Computed values

- Mg in P63/mmc, (01-12) surface, 16.9 Å slab, relaxed in the 1×1 cell, cut between atomic planes 0.63 Å apart, for the Mg atom 1.75 Å below the outermost atom: r²SCAN outward displacement from the bulk site 0.05 Å, lateral displacement from the bulk site 0.03 Å, shortest Mg-Mg distance 3.121 Å